When N-niobium pentoxide in C2/m (-3.6% biaxial strain in the (001) plane, other dimensions held) is calculated with r2SCAN+D3(BJ)-ATM, the computed VBM–CBM gap is 2.44 eV. Experiment gives Nb2O5 (phase not stated) a band gap of 3.4 eV (n-type).
When V4WC4N in R-3m is calculated with HSEsol, the computed VBM–CBM gap is 0.00 eV.
When Rb2O8IBr in I-4m2 (at 5 GPa) is calculated with rSCAN, the computed VBM–CBM gap is 3.38 eV.
We ran SOGGA on SrGaSiH in P3m1 (-2.4% biaxial strain in the (10-10) plane) (remark: doubtful: the gap is so narrow that the bands may be crossed or inverted) and found that its computed VBM–CBM gap is 0.07 eV.